At the r2SCAN+rVV10//rev-vdW-DF2 level, dissociation of adsorbed SiH2OC(CH3)(CHC(CH3)(O)) into adsorbed SiHOC(CH3)(CHC(CH3)(O)) and an adsorbed H atom on the (0001) surface of Ru (remark: not checked against measurements) shows a surface reaction energy ΔE, each adsorbate in its own cell of -0.07 eV.
At the RPBE//rev-vdW-DF2 level, *CH3CH2CH3 → *CH3CH2CH2 + *H on t-WSi2(112) (tetragonal phase, Si-terminated) (remark: not checked against measurements) shows a surface reaction energy ΔE, each adsorbate in its own cell of -0.69 eV.
According to r2SCAN+rVV10//rev-vdW-DF2, WOBr(a) → WBr(a) + O(a) on the W(110) facet (remark: this method puts whole depositions too far uphill) has a surface reaction energy ΔE, each adsorbate in its own cell of -0.02 eV.
According to rev-vdW-DF2, the reaction CH3CHCHC* → CH2CHCHC* + H* on Al/Ni-terminated NiAl(110) (remark: not checked against measurements) has a surface reaction energy ΔE, each adsorbate in its own cell of 0.37 eV.
At the RPBE//rev-vdW-DF2 level, the reaction Mo(EtCp)2* → Mo(cyclo[C(CHCH3)CHCHCHCH])(EtCp)* + H* on Mo(110) (remark: this method puts whole depositions too far uphill) shows a surface reaction energy ΔE, each adsorbate in its own cell of -0.56 eV.
At the ωB97M-V//r2SCAN+rVV10 level, the reaction Hf(NMe2)4 → HfC8H24N4(H)* (in which the surface's O-H bond parts, with what it took from the surface in brackets; Hf(NMe2)4 = tetrakis(dimethylamido)hafnium) at a full inhibitor layer of 3-hexyne (bound by hexyne + H* → C6H11*; 2.5 per nm²), less one molecule per cell, on OH-terminated amorphous HfO2 (6.7 OH nm⁻²) (in-plane cell area 1.19 nm²) (remark: not checked against measurements; one patch of a glass that a learned potential made) shows a reaction energy from the separated reactants to the adsorbed products of -1.94 eV.
At the optB88-vdW//r2SCAN+rVV10 level, the reaction [C6H5N]H* + MoO2Cl2 → [C6H5N]MoO2Cl* + HCl at a full inhibitor layer of aniline (bound by aniline + OH* → C6H6N* + H2O; 2.7 per nm²), less one molecule per cell, on amorphous MoO3 with 4.1 × 10¹⁴ OH/cm² (model of Mo native oxide) (in-plane cell area 1.46 nm²) (remark: not checked against measurements; one patch of a glass that a learned potential made) shows a reaction energy from the separated reactants to the adsorbed products of 0.13 eV and an E(separated products) − E(separated reactants) of 0.47 eV.
According to optB88-vdW//rev-vdW-DF2, the reaction RuCl2(CO)3* + Si* → RuCl(CO)3* + SiCl* on Ru/Si-terminated CsCl-type RuSi(110) (remark: this method puts whole depositions too far uphill) has a surface reaction energy ΔE, each adsorbate in its own cell of -0.86 eV.
At the HSE06-D3(BJ)//r2SCAN+rVV10 level, the ligand transfer O* + SiF4 → O-SiF3* + F*, which hands F to a top In atom (originally bonded to 5 O) on clean In2O3(111), bixbyite (D5_3) structure (1.78 nm² slab cell) (remark: not checked against measurements; the ligand ends on another atom) shows an energy of the product relative to the separated reactants of -1.53 eV.
At the r2SCAN on r2SCAN+rVV10 geometries level, the reaction Si-O + H2 → Si-H + H-O of one molecule with one Si-O bond in amorphous Si2N2O (mean over 3 typical bonds) (remark: the same calculation in r2SCAN+rVV10 missed its lab check on reaction energies; a learned potential made the glass; at some sites the attacked bond doesn't fully break) shows an overall reaction energy from the free gas molecule and guest-free glass to the product (negative if downhill) of 2.21 eV.
According to r2SCAN+rVV10//rev-vdW-DF2, SiHN(CH3)2* → SiN(CH3)2* + H* on the Si/Ti-terminated C54-TiSi2(131) surface (lattice parameters a < b < c) (remark: not checked against measurements) has a surface reaction energy ΔE, each adsorbate in its own cell of 0.07 eV.
At the optB88-vdW//rev-vdW-DF2 level, the reaction Rh(EtCp)(chd)* → Rh(chd)* + (EtCp)* on Rh(111) (chd: 1,3-cyclohexadiene) (remark: this method puts whole depositions too far uphill) shows a surface reaction energy ΔE, each adsorbate in its own cell of -2.06 eV.
According to HSE06-D3(BJ)//r2SCAN+rVV10 with a CCSD(T) cluster correction, the etch step (*Si)2(*SiF)Si• + SF6(g) → (*Si)2(*SiF)SiF + SF5(g) (the dangling bond taking F from SF6) on F-terminated Si(100)-(2×1), one F per dimer atom (1.18 nm² slab cell) (remark: not checked against measurements; its electronic state is in doubt) has an E(adsorbed products) − E(separated reactants) of -1.38 eV and a product desorption energy of 0.24 eV.
At the rev-vdW-DF2 level, the reaction Br2* → 2 Br* on Si-terminated tetragonal MoSi2(112) (remark: not checked against measurements) shows a surface reaction energy ΔE, each adsorbate in its own cell of -2.58 eV.
At the r2SCAN+rVV10 level, the reaction Al-O + HF → Al-F + H-O of one molecule with one Al-O bond in Zr2Al2O7 in non-crystalline form (for cleavage of one typical Al–O bond of length 1.78 Å, Al center bound to 5 O, departing O bound to 2 Al and 1 Zr, angles at O of 95° and 136° to the bond) (remark: this method missed its lab check on reaction energies; a learned potential made the glass; other bonds change too; the search is unsure in glasses with a metal; the molecule falls apart with no barrier; the attacked bond doesn't fully break; includes a lasting rearrangement of the glass) shows an overall reaction energy from the free gas molecule and guest-free glass to the product (negative if downhill) of -0.44 eV.
At the RPBE//r2SCAN+rVV10 level, the etch step (*N)2GeF2 + HCl(g) → (*N)GeClF2 + *NH (HCl breaking the Ge-N back bond; once the site has reacted with 1 HF; Ge in place of the reacting Si atom; the site also has a dative bond to *NH2) on β-Si3N4(0001) with a mixed termination of 6.0 NH2 nm⁻² and 6.0 NH nm⁻² (A_cell = 1.50 nm²) (remark: not checked against measurements; other bonds change too) shows an energy change on forming the product from the separated reactants at the most favourable site identified of -0.82 eV.
According to optB88-vdW//rev-vdW-DF2, the reaction Ir(cod)* → Ir(cyclo[CCH2CH2CHCHCH2CH2CH])* + H* on Ir(211) (cod: 1,5-cyclooctadiene) (remark: this method puts whole depositions too far uphill) has a surface reaction energy ΔE, each adsorbate in its own cell of -0.53 eV.
At the rev-vdW-DF2 level, the reaction CH3CH* + O* → CH3C* + OH* on the Cu(111) surface (remark: not checked against measurements) shows a surface reaction energy ΔE, each adsorbate in its own cell of -0.39 eV.
According to HSE06-D3(BJ)//r2SCAN+rVV10, the reaction O-H* + Ru(PhEt)(Et-chd) → O-Ru(PhEt)(Et-chd·H)* (Ru(PhEt)(Et-chd) = (1-ethyl-1,4-cyclohexadiene)(ethylbenzene)ruthenium) at a full inhibitor layer of butylphosphonic acid (bound by BuPO3H2 + OH* → PC4H10O3* + H2O; 3.4 per nm²), less one molecule per cell, on OH-terminated amorphous SiO2 (4.1 OH nm⁻²) (in-plane cell area 1.45 nm²) (remark: not checked against measurements; a spectator ligand has slipped on or left its metal; one patch of a glass that a learned potential made; the slab has a lower form) has a reaction energy from the separated reactants to the adsorbed products of 0.97 eV.
At the rev-vdW-DF2//r2SCAN+rVV10 level, the reaction PH2* + H* → PH* + H2(g) (elimination from an adsorbed fragment; the group's H leaves with the other site's H) at the two atoms of one dimer (Ge-PH2 and Ge-H) on otherwise H-saturated Si(001)(2×1) (in-plane supercell area 2.36 nm²) (remark: not checked against measurements; its electronic state is in doubt; the path's product lies well above the lowest) shows a reaction energy ΔEr to the isolated products of 1.99 eV and a desorption energy of the gaseous product of 0.06 eV.
According to RPBE//r2SCAN+rVV10, the reaction Al(CH3)3(g) → Al(CH3)2* + CH3* (dissociative adsorption; Al(CH3)2 goes to the Ga rest atom and CH3 to the Ga adatom) at an adatom and the nearest rest atom (bare Ga and bare Ga) on clean GaN(0001)-2×2 with Ga adatoms (1.05 nm² cell) (remark: not checked against measurements) has an E(product) − E(separated reactants) of -0.84 eV.
At the RPBE//rev-vdW-DF2 level, dissociation of adsorbed SiF2I into SiF2* and I* on Si-terminated CoSi2(111) (remark: not checked against measurements) shows a surface reaction energy ΔE, each adsorbate in its own cell of -0.22 eV.
According to RPBE//rev-vdW-DF2, CHCHC(CHC)CHC(a) → CCHC(CHC)CHC(a) + H(a) on the Ni(111) facet (remark: not checked against measurements) has a surface reaction energy ΔE, each adsorbate in its own cell of 0.06 eV.
According to rev-vdW-DF2, F loss from Ta(NH2)F3* to give Ta(NH2)F2* and F* on the N-terminated (10-11) facet of epsilon-TaN (remark: this method puts whole depositions too far uphill) has a surface reaction energy ΔE, each adsorbate in its own cell of -0.54 eV.
At the optB88-vdW//r2SCAN+rVV10 level, the reaction O-H* + MoO2Cl2 → O-MoO2Cl* + HCl on O-terminated TiN(111) with 1 ML O on the sites of the next N layer and H on 1/3 of the O atoms (in-plane cell area 0.93 nm²) (remark: not checked against measurements) shows a reaction energy from the separated reactants to the adsorbed products of -0.87 eV, an E(separated products) − E(separated reactants) of -0.36 eV and a desorption energy of the gaseous by-product of 0.51 eV.
According to r2SCAN+rVV10//rev-vdW-DF2, the reaction HBr* → Br* + H* on Si-terminated ZrSi2(021) (axes c < a < b) (remark: not checked against measurements) has a surface reaction energy ΔE, each adsorbate in its own cell of -2.25 eV.
According to r2SCAN+rVV10//rev-vdW-DF2, the elementary step CH3CCHCCH3* → CH3CCHCCH2* + H* at the Al/Rh-terminated (110) surface of RhAl (remark: not checked against measurements) has a surface reaction energy ΔE, each adsorbate in its own cell of -0.39 eV.
According to RPBE//rev-vdW-DF2, the reaction Al(CH3)2Cl* + TiBr4* → Al(CH3)2BrCl* + TiBr3* on Al-terminated Al3Ti(110) (remark: this method puts whole depositions too far uphill; an adsorbate has partly split; the program warned about an electronic state) has a surface reaction energy ΔE, each adsorbate in its own cell of -0.25 eV.
At the r2SCAN+rVV10//rev-vdW-DF2 level, the reaction Al(Me-amd)Cl2* → Al(Me-amd)Cl* + Cl* on Al/Co-terminated CoAl(110) (Me-amd: N,N'-dimethylacetamidinate) (remark: this method puts whole depositions too far uphill; the slab's lower magnetic state isn't used) shows a surface reaction energy ΔE, each adsorbate in its own cell of -0.19 eV.
At the RPBE//r2SCAN+rVV10 level, the reaction Be (adatom) + Ga (top layer) → Be (top layer) + Ga (adatom) (an adatom's exchange into the top layer) on clean GaN(11-20) (1.14 nm² cell) (remark: not checked against measurements) shows an energy change of the reaction of -2.02 eV.
According to rev-vdW-DF2, the reaction Ni(tmeda)* → Ni(CH3N(CH2)CH2CH2N(CH3)CH3)* + H* on Ni/Si-terminated NiSi(111) (tmeda: tetramethylethylenediamine) (remark: this method puts whole depositions too far uphill) has a surface reaction energy ΔE, each adsorbate in its own cell of -0.32 eV.
At the RPBE//rev-vdW-DF2 level, the surface reaction CH2N(CH)CHC* → CH2N(C)CHC* + H* on the Ni-terminated δ-Ni2Si(100) surface (axes b < a < c) (remark: not checked against measurements) shows a surface reaction energy ΔE, each adsorbate in its own cell of 0.41 eV.